Calculated properties

compound	symmetry	experiment	theory	formation enthalpy [eV atom⁻¹]
tungsten oxydichloride (WOCl₂)	No. 12	WOCl2 (phase not stated): formation enthalpy -648 kJ/mol (298 K)	r²SCAN+rVV10	-1.52
LaRu₁₂B₆	No. 166	-	LDA+SOC	-0.23